First-principles data

OH-terminated amorphous SiO₂ (4.1 OH nm⁻²), reaction O-H* + Ru(tmm)(CO)3 → O-Ru(CO)3(tmm·H)* (Ru(tmm)(CO)3 = tricarbonyl(trimethylenemethane)ruthenium) at a full inhibitor layer of phenylphosphonic acid (bound by PhPO3H2 + OH* → PC6H6O3* + H2O; 3.4 per nm²), less one molecule per cell,, 1.45 nm² cell, gas at 10 Pa by transition-state theory on HSE06-D3(BJ)//r²SCAN+rVV10 (remark: not checked against measurements; one patch of a glass that a learned potential made; the product can fall back, so it assumes a further step that takes 1 s; the slab has a lower form; with estimated vibrations) → log10(net TOF / s⁻¹) at 150 °C, without competing reactions -16.1, log10(net TOF / s⁻¹) at 250 °C, without competing reactions -15.7, log10(net TOF / s⁻¹) at 350 °C, without competing reactions -15.5